At the HSE06+SOC level, negative charge carriers (e⁻) in AgAlP2S6 (C2) shows a Seebeck coefficient at 900 K and a carrier concentration of 1e+18 cm⁻³ of -569 uV/K, a Seebeck coefficient at 900 K and a carrier concentration of 1e+19 cm⁻³ of -374 uV/K, a Seebeck coefficient at 900 K and a carrier concentration of 1e+20 cm⁻³ of -205 uV/K and a Seebeck coefficient at 900 K and a carrier concentration of 1e+21 cm⁻³ of -126 uV/K.
At the r2SCAN level, ZnPdO3 (R-3) shows a F_vib including zero-point energy at 50 K of 68 meV per atom, a F_vib including zero-point energy at 100 K of 67 meV per atom, a F_vib including zero-point energy at 200 K of 59 meV per atom, a F_vib including zero-point energy at 298 K of 44 meV per atom, a F_vib including zero-point energy at 600 K of -39 meV per atom and a F_vib including zero-point energy at 1000 K of -204 meV per atom.
According to r2SCAN, Sr3HoRhO6 (R-3c) has a first moment of the normalized strontium partial phonon density of states of 145 1/cm, a first moment of the normalized holmium partial phonon density of states of 154 1/cm, a first moment of the normalized rhodium partial phonon density of states of 252 1/cm and a first moment of the normalized oxygen partial phonon density of states of 391 1/cm.
According to r²SCAN+rVV10, C14H24Cl12MnN8Nb6 (Fm-3m) (remark: without LO-TO splitting) has a highest optical phonon frequency at Γ of 3172 1/cm.
According to HSE06+SOC, free holes in HgZnTe2 (Pmn21) has a (PF/τ)_max (300 K) of 5.1 ×10¹⁰ W/(m K² s), a (PF/τ)_max (600 K) of 15 ×10¹⁰ W/(m K² s) and a (PF/τ)_max (900 K) of 26 ×10¹⁰ W/(m K² s).
At the r²SCAN+SOC level, negative charge carriers (e⁻) in InSbS (C2/m) shows a maximum PF/τ at 300 K with a Seebeck coefficient of at least 100 μV/K in magnitude of 3.7 ×10¹⁰ W/(m K² s) and a maximum PF/τ at 600 K with a Seebeck coefficient of at least 100 μV/K in magnitude of 14 ×10¹⁰ W/(m K² s).
According to r2SCAN, BaTiGe3O9 (P-6c2) has a largest longitudinal piezoelectric stress constant of 0.11 C m⁻², a maximum longitudinal piezoelectric coefficient d33* of 1.1 pC/N, a largest shear piezoelectric modulus d of 2.1 pC/N, a magnitude of the hydrostatic piezoelectric coefficient dh of 0.0 pC/N, a piezoelectric voltage constant g33 maximized over crystal orientation of 10.7 mV m/N and a square of the maximum thickness-mode electromechanical coupling factor of 0.1 %.
According to r²SCAN+U, MoF3 (R-3c) has a max. phonon frequency of 635 1/cm, a highest zone-centre LO frequency of 635 1/cm, an average phonon frequency ⟨ω⟩ of 286 1/cm, a TD derived from the average phonon frequency of 549 K, a maximum phonon gap of 71 1/cm and a zero-point energy of 53.2 meV per atom.
According to r²SCAN+SOC, negative charge carriers (e⁻) in cubic double perovskite Rb2KBiF6 (remark: The electrons are so heavy that they may hop rather than move in bands, which the calculation assumes) has a Seebeck coefficient at 900 K and a carrier concentration of 1e+18 cm⁻³ of -795 uV/K, a Seebeck coefficient at 900 K and a carrier concentration of 1e+19 cm⁻³ of -596 uV/K, a Seebeck coefficient at 900 K and a carrier concentration of 1e+20 cm⁻³ of -397 uV/K and a Seebeck coefficient at 900 K and a carrier concentration of 1e+21 cm⁻³ of -191 uV/K.
According to r²SCAN+rVV10, 4Hc-TaSe2 (P63mc) has a square root of the per-axis mean-square displacement (MSD) of Ta at 0 K of 0.030 Å and a square root of the per-axis mean-square displacement (MSD) of Se at 0 K of 0.038 Å.
According to r2SCAN, Zn4OS3 (P-43m) has a max. thickness-shear k² of 1.7 %, a maximum e31,f of a clamped film of 0.27 C m⁻² and a highest piezoelectric harvester figure of merit of 0.87 GPa.
According to r²SCAN+SOC, free holes in CsPt2Se3 (R-3m) (remark: The undoped crystal's own electrons and holes change the coefficient by 10 μV/K or more up to 10¹⁹ per cm³ at 900 K, and the second set's often at heavier doping and lower temperature too. Those values, of which some even have their sign reversed, hang on the gap, and on giving electrons and holes the same relaxation time. r2SCAN usually makes a gap too narrow. HSE06 gives these bands a gap of 1.59 eV) has a Seebeck coefficient at 600 K and a carrier concentration of 1e+18 cm⁻³ of 731 uV/K, a Seebeck coefficient at 600 K and a carrier concentration of 1e+19 cm⁻³ of 534 uV/K, a Seebeck coefficient at 600 K and a carrier concentration of 1e+20 cm⁻³ of 337 uV/K and a Seebeck coefficient at 600 K and a carrier concentration of 1e+21 cm⁻³ of 153 uV/K.